DFT results

| Compound | System | Theory | Remark | Result |
|---|---|---|---|---|
| fluorite-type CoSi2(111) surface | 6.1-Å-thick slab | PW91 | doubtful: it includes the strain energy of another functional's geometry | specific surface energy 1.38 J/m2 |
| sellaite (MgF2) | (001) slab, 4.6-Å-thick slab | HSE06@PBE | - | electron affinity 1.70 eV |